DFT results

a 3-atom Ni cluster on monolayer WS2, lowest form found, unreacted with the surface
functional: rev-vdW-DF2
remark: the same calculation in r2SCAN+rVV10 missed its lab check
cluster binding energy per atom vs. separated adatoms on the surface (positive = bound): 0.10 eV
single-atom removal energy, referenced to an isolated adatom on the surface: 0.22 eV
excess energy per atom relative to the bulk metal: 1.60 eV

wurtzite GaN in P63mc, interstitial N, charge 0, Cs symmetry, local vibrational mode: the 2nd highest of 4, mostly of atoms other than the defect's N
functional: HSE06 at r2SCAN's lattice
harmonic frequency: 791 cm⁻¹

Si0.5Ge0.5(100)-(2×1), with one Cl on each dimer atom, etch step (*Ge)2GeCl2 + Cl2(g) → (*Ge)GeCl3 + *GeCl (Cl2 breaking the Ge-Ge back bond; once the site has reacted with 1 Cl2), at a site where one Ge atom starts bonded to Cl at 2.14, Cl at 2.25, Ge at 2.43, Ge at 2.53 Å, 1.22 nm² cell
functional: transition-state theory on RPBE//r2SCAN+rVV10
remark: r2SCAN+rVV10 missed its lab check on barriers; a lower path may exist; includes the strain of a crowded layer; one random arrangement of the alloy
log10 of the rate of passing over the activation barrier in s⁻¹ per available site, gas reactant at 1 Torr, 25 °C: -17.2
log10 of the rate of passing over the activation barrier in s⁻¹ per available site, gas reactant at 1 Torr, 250 °C: -8.8
log10 of the rate of passing over the activation barrier in s⁻¹ per available site, gas reactant at 1 Torr, 600 °C: -4.1

Cl_Ni substitutional defect at the (101) twin boundary in MnP-type NiSi, most stable site, one solute atom per 1.01 nm²
functional: r2SCAN meta-GGA
shortest Cl-Ni distance from the solute: 2.21 angstrom
shortest Cl-Si distance from the solute: 2.98 angstrom
q_Bader of the Cl solute: -0.59 e
Cl solute Voronoi volume: 16.6 Å3

TiAl3 in #139, substitutional nickel impurity at the titanium site
functional: r2SCAN meta-GGA
QTAIM atomic charge q(Ni): -1.00 e
μ(Ni): 0.0 μB
Ω_rel: -6.3 Å3
minimum Ni-Al distance: 2.60 angstrom

gas-phase reaction [Ge(OH)2]2 → 2 Ge(OH)2
functional: a collision-limit estimate on ωB97M-V//PBE0-D3(BJ)
remark: not checked against measurements
log10(k∞,max/s⁻¹) at 200 °C: 8.3
log10(k∞,max/s⁻¹) at 300 °C: 10.1
log10(k∞,max/s⁻¹) at 400 °C: 11.3

monoclinic HfO2 (P21/c) with uncompensated O vacancies on 3.12% of O sites, clamped to the polar phase's (111) plane at +2% biaxial strain, in its own lowest orientation, Hf32O62 cell
functional: DFT-LDA
remark: not checked against measurements
average clamped static dielectric constant: 18.9
out-of-plane static dielectric constant (constant strain, long axis ~55° and twofold axis ~55° from the film normal, normal inside the obtuse angle): 19.5
average ion-clamped dielectric constant ε_∞: 5.72
smallest principal component of the clamped static dielectric tensor: 15.8
intermediate principal clamped static permittivity ε^S: 20.3
largest principal static ε_r at constant strain: 20.6

clean Si(100)-p(2×2) surface with asymmetric dimers, Si atom (bonded to 2 H and 2 N, and to Si of the surface) of intact adsorbed SiH2(NMe2)2, coverage 0.85 per nm²
functional: r2SCAN ΔSCF on r2SCAN+rVV10 geometries
remark: its lab check passed, but had no case like this; partly dissociated, with a bond stretched by over 18%
Si 2p3/2 XPS peak position on a binding-energy scale zeroed at the adsorbate-free surface's vacuum level and calibrated with one measured line: 105.59 eV
Si 2p3/2 core-level shift with respect to the substrate line: 1.34 eV
initial-state Si 2p3/2 chemical shift referenced to the substrate signal: 0.81 eV
Si 2p3/2 final-state shift vs. the substrate line: 0.53 eV

adsorbed CH3C(CH)O on Co(0001)
functional: RPBE//rev-vdW-DF2
remark: the same calculation in rev-vdW-DF2 missed its lab check
formation energy relative to CH4(g), H2O(g) and H2(g): 4.07 eV

polar o-HfO2 with 12.5% of the cations replaced by Eu and 3.12% of the O sites left vacant as compensation, stress-free, one quasi-random Hf28Eu4O62 cell, single domain, axis 1 the long one and 3 along the polarization as counted from fluorite
functional: HSE06 hybrid DFT
remark: not checked against measurements
stiffness tensor element c11: 314 GPa
stiffness tensor element c22: 379 GPa
stiffness tensor element c33: 382 GPa
stiffness tensor element c23: 129 GPa
stiffness tensor element c13: 100 GPa
stiffness tensor element c12: 132 GPa

the reaction AlH(CH3)Br* → Al(CH3)Br* + H* on Al-terminated γ-TiAl(110)
functional: r2SCAN+rVV10//rev-vdW-DF2
remark: the same calculation in rev-vdW-DF2 missed its lab check; the slab's lower magnetic state isn't used
intrinsic activation energy of the surface step, from the adsorbed reactant: 0.05 eV
transition-state energy referenced to the vapour-phase reactant: -1.99 eV

Al2O3/In-terminated InAs(001), O atom (bonded to 3 Al at 1.81 to 1.92 Å; 5.3 Å into the amorphous Al2O3 from the interface) in a stack
functional: HSE06 hybrid DFT
remark: one small model of the interface
IAO-derived net atomic charge q(O) in the ground state: -0.88 e